{"formula": "Co substituting for Ni at the Σ3 (112)[1-10] symmetric tilt grain boundary in CsCl-type NiAl", "case": "2.49 solute atoms/nm²", "xc": "DFT (r2SCAN)", "remark": "the solute's site lies off the boundary plane", "nearest-neighbour Co–Al spacing (minimum) [Å]": 2.44, "nearest-neighbour Co–Ni spacing (minimum) [Å]": 2.85, "extra boundary-normal displacement of the grains compared with the clean boundary (positive = expansion) [Å]": 0.01}